{"formula": "polar Pca2₁ Hf0.5Zr0.5O2 containing Gd on 12.5% of cation sites together with compensating O-site vacancies on 3.12% of O sites", "case": "clamped to the polar phase's (001) plane at +2% biaxial strain, in its own lowest orientation, one quasi-random Hf14Zr14Gd4O62 cell", "xc": "DFT-PBEsol", "remark": "not checked against measurements", "film energy relative to the polar orthorhombic phase (Pca2_1) film [meV per formula unit]": -15.2}
{"formula": "polar Pca2₁ HfO2 containing Ba on 6.25% of cation sites together with compensating O-site vacancies on 3.12% of O sites", "case": "clamped to the polar phase's (001) plane at +2% biaxial strain, in its own lowest orientation, one quasi-random Hf30Ba2O62 cell", "xc": "DFT (LDA)", "remark": "not checked against measurements", "film energy relative to the polar orthorhombic phase (Pca2_1) film [meV per formula unit]": -19.4}
{"formula": "lanthanum-doped HfO2, antipolar orthorhombic phase (Pbca), 6.25% of cation sites doped, 1.56% of oxygen sites vacant as compensation", "case": "clamped to the polar phase's (001) plane at 0% biaxial strain, in its own lowest orientation, one quasi-random Hf30La2O63 cell", "xc": "DFT (LDA)", "remark": "not checked against measurements", "film energy relative to the polar orthorhombic phase (Pca2_1) film [meV per formula unit]": -9.9}
{"formula": "anion-doped polar o-Hf0.5Zr0.5O2 with 3.12% of the anion sites occupied by N and 1.56% of the O sites vacant as charge compensation", "case": "clamped to the polar phase's (001) plane at 0% biaxial strain, in its own lowest orientation, one quasi-random Hf16Zr16O61N2 cell", "xc": "HSE06 on r2SCAN+rVV10 geometries", "remark": "not checked against measurements", "film energy relative to the polar orthorhombic phase (Pca2_1) film [meV per formula unit]": 0.0}
{"formula": "non-polar Pbcn phase of Hf0.5Zr0.5O2 with 12.5% of the cations replaced by Ti", "case": "clamped to the polar phase's (001) plane at 0% biaxial strain, in its own lowest orientation, one quasi-random Hf14Zr14Ti4O64 cell", "xc": "HSE06 on r2SCAN+rVV10 geometries", "remark": "not checked against measurements", "film energy relative to the polar orthorhombic phase (Pca2_1) film [meV per formula unit]": -1.3}
{"formula": "lutetium-doped ZrO2, antipolar orthorhombic phase (Pbca), 6.25% of cation sites doped, 1.56% of oxygen sites vacant as compensation", "case": "clamped to the polar phase's (001) plane at +2% biaxial strain, in its own lowest orientation, one quasi-random Zr30Lu2O63 cell", "xc": "DFT (r2SCAN)", "remark": "not checked against measurements", "film energy relative to the polar orthorhombic phase (Pca2_1) film [meV per formula unit]": -13.2}
{"formula": "erbium-doped Hf0.5Zr0.5O2, antipolar orthorhombic phase (Pbca), 6.25% of cation sites doped, 1.56% of oxygen sites vacant as compensation", "case": "clamped to the polar phase's (001) plane at -2% biaxial strain, in its own lowest orientation, one quasi-random Hf15Zr15Er2O63 cell", "xc": "HSE06 on r2SCAN+rVV10 geometries", "remark": "not checked against measurements", "film energy relative to the polar orthorhombic phase (Pca2_1) film [meV per formula unit]": -41.5}
{"formula": "polar Pca2₁ ZrO2 containing Be on 3.12% of cation sites together with compensating O-site vacancies on 1.56% of O sites", "case": "clamped to the polar phase's (111) plane at -2% biaxial strain, in its own lowest orientation, one quasi-random Zr31BeO63 cell", "xc": "DFT (LDA)", "remark": "not checked against measurements", "film energy relative to the polar orthorhombic phase (Pca2_1) film [meV per formula unit]": 0.0}
{"formula": "monoclinic P21/c Hf0.5Zr0.5O2 co-doped with Al (6.25%) and Ta (6.25%) on the cation sublattice", "case": "clamped to the polar phase's (001) plane at -2% biaxial strain, in its own lowest orientation, one quasi-random Hf14Zr14Al2Ta2O64 cell", "xc": "r2SCAN+rVV10", "remark": "not checked against measurements", "film energy relative to the polar orthorhombic phase (Pca2_1) film [meV per formula unit]": -32.9}
{"formula": "vacancy-compensated Sr-doped Hf0.5Zr0.5O2 (monoclinic, P21/c) with 3.12% Sr on cation sites and 1.56% vacancies on O sites", "case": "clamped to the polar phase's (001) plane at -1% biaxial strain, in its own lowest orientation, one quasi-random Zr16Hf15SrO63 cell", "xc": "r2SCAN+rVV10", "remark": "not checked against measurements", "film energy relative to the polar orthorhombic phase (Pca2_1) film [meV per formula unit]": -17.1}
{"formula": "polar Pca2₁ ZrO2 containing La on 6.25% of cation sites together with compensating O-site vacancies on 1.56% of O sites", "case": "clamped to the polar phase's (001) plane at +2% biaxial strain, in its own lowest orientation, one quasi-random Zr30La2O63 cell", "xc": "DFT-PBEsol", "remark": "not checked against measurements", "film energy relative to the polar orthorhombic phase (Pca2_1) film [meV per formula unit]": -13.1}
{"formula": "gadolinium-doped HfO2, antipolar orthorhombic phase (Pbca), 12.5% of cation sites doped, 3.12% of oxygen sites vacant as compensation", "case": "clamped to the polar phase's (001) plane at -2% biaxial strain, in its own lowest orientation, one quasi-random Hf28Gd4O62 cell", "xc": "r2SCAN+rVV10", "remark": "not checked against measurements", "film energy relative to the polar orthorhombic phase (Pca2_1) film [meV per formula unit]": -34.7}
{"formula": "P42/nmc tetragonal Hf0.5Zr0.5O2 containing 6.25% lanthanum and 6.25% tantalum on the metal sites", "case": "clamped to the polar phase's (001) plane at 0% biaxial strain, in its own lowest orientation, one quasi-random Hf14Zr14La2Ta2O64 cell", "xc": "DFT (LDA)", "remark": "the same calculation in r2SCAN+rVV10 missed its lab check; the tetragonal cell is distorted, and is tetragonal only on average", "film energy relative to the polar orthorhombic phase (Pca2_1) film [meV per formula unit]": 25.1}
{"formula": "antipolar orthorhombic (Pbca) ZrO2 with Al on 6.25% of the cation sites and Ta on 6.25% of the cation sites", "case": "clamped to the polar phase's (001) plane at -2% biaxial strain, in its own lowest orientation, one quasi-random Zr28Al2Ta2O64 cell", "xc": "DFT-PBEsol", "remark": "not checked against measurements", "film energy relative to the polar orthorhombic phase (Pca2_1) film [meV per formula unit]": -9.0}
{"formula": "gallium-doped ZrO2, antipolar orthorhombic phase (Pbca), 6.25% of cation sites doped, 1.56% of oxygen sites vacant as compensation", "case": "clamped to the polar phase's (001) plane at +1% biaxial strain, in its own lowest orientation, one quasi-random Zr30Ga2O63 cell", "xc": "DFT-PBEsol", "remark": "not checked against measurements", "film energy relative to the polar orthorhombic phase (Pca2_1) film [meV per formula unit]": 3.2}
{"formula": "monoclinic (P21/c) HfO2 with Sc on 6.25% of the cation sites and compensating vacancies on 1.56% of the O sites", "case": "clamped to the polar phase's (001) plane at +1% biaxial strain, in its own lowest orientation, one quasi-random Hf30Sc2O63 cell", "xc": "DFT (LDA)", "remark": "not checked against measurements", "film energy relative to the polar orthorhombic phase (Pca2_1) film [meV per formula unit]": -49.2}
{"formula": "vacancy-compensated La-doped HfO2 (monoclinic, P21/c) with 12.5% La on cation sites and 3.12% vacancies on O sites", "case": "clamped to the polar phase's (001) plane at +2% biaxial strain, in its own lowest orientation, one quasi-random Hf28La4O62 cell", "xc": "HSE06 on r2SCAN+rVV10 geometries", "remark": "not checked against measurements; the polar phase is strongly distorted", "film energy relative to the polar orthorhombic phase (Pca2_1) film [meV per formula unit]": -45.8}
{"formula": "aluminum-doped HfO2, antipolar orthorhombic phase (Pbca), 12.5% of cation sites doped, 3.12% of oxygen sites vacant as compensation", "case": "clamped to the polar phase's (111) plane at -2% biaxial strain, in its own lowest orientation, one quasi-random Hf28Al4O62 cell", "xc": "r2SCAN+rVV10", "remark": "not checked against measurements; a more distorted form of the stress-free polar phase is lower", "film energy relative to the polar orthorhombic phase (Pca2_1) film [meV per formula unit]": -30.1}
{"formula": "vacancy-compensated Er-doped ZrO2 (monoclinic, P21/c) with 6.25% Er on cation sites and 1.56% vacancies on O sites", "case": "clamped to the polar phase's (001) plane at 0% biaxial strain, in its own lowest orientation, one quasi-random Zr30Er2O63 cell", "xc": "DFT-PBEsol", "remark": "not checked against measurements", "film energy relative to the polar orthorhombic phase (Pca2_1) film [meV per formula unit]": -36.9}
{"formula": "Y-doped tetragonal (P42/nmc) HfO2 with Y on 12.5% of cation sites and compensating vacancies on 3.12% of O sites", "case": "clamped to the polar phase's (111) plane at +2% biaxial strain, in its own lowest orientation, one quasi-random Hf28Y4O62 cell", "xc": "DFT (r2SCAN)", "remark": "the same calculation in r2SCAN+rVV10 missed its lab check; the tetragonal cell is distorted, and is tetragonal only on average", "film energy relative to the polar orthorhombic phase (Pca2_1) film [meV per formula unit]": -7.2}
{"formula": "barium-doped Hf0.5Zr0.5O2, antipolar orthorhombic phase (Pbca), 3.12% of cation sites doped, 1.56% of oxygen sites vacant as compensation", "case": "clamped to the polar phase's (001) plane at 0% biaxial strain, in its own lowest orientation, one quasi-random Zr16Hf15BaO63 cell", "xc": "r2SCAN+rVV10", "remark": "not checked against measurements", "film energy relative to the polar orthorhombic phase (Pca2_1) film [meV per formula unit]": -16.1}
{"formula": "Sn-doped m-ZrO2 (P21/c), 6.25 cat% Sn", "case": "clamped to the polar phase's (001) plane at +2% biaxial strain, in its own lowest orientation, one quasi-random Zr30Sn2O64 cell", "xc": "DFT (r2SCAN)", "remark": "not checked against measurements", "film energy relative to the polar orthorhombic phase (Pca2_1) film [meV per formula unit]": -73.3}
{"formula": "monoclinic P21/c HfO2 co-doped with La (6.25%) and Nb (6.25%) on the cation sublattice", "case": "clamped to the polar phase's (001) plane at +2% biaxial strain, in its own lowest orientation, one quasi-random Hf28La2Nb2O64 cell", "xc": "DFT (r2SCAN)", "remark": "not checked against measurements", "film energy relative to the polar orthorhombic phase (Pca2_1) film [meV per formula unit]": -70.8}
{"formula": "monoclinic P21/c Hf0.5Zr0.5O2 co-doped with Y (6.25%) and Ta (6.25%) on the cation sublattice", "case": "clamped to the polar phase's (001) plane at 0% biaxial strain, in its own lowest orientation, one quasi-random Hf14Zr14Y2Ta2O64 cell", "xc": "DFT-PBEsol", "remark": "not checked against measurements", "film energy relative to the polar orthorhombic phase (Pca2_1) film [meV per formula unit]": -44.4}